Simulation summary

ωB97X-D3(BJ) predicts that gaseous GeMeCl3 (name: trichloro(methyl)germane) has a zero-point energy of 1.131 eV, a lowest harmonic wavenumber of 124 cm-1 and a highest harmonic wavenumber of 3187 cm-1.
r²SCAN-D4//ωB97X-D3(BJ) gives the gas-phase dissociative electron attachment e⁻ + RuCpEt(CO)2 → RuEt(CO)2 + Cp⁻ (remark: not checked against measurements) a thermochemical threshold energy at 0 K of 1.94 eV.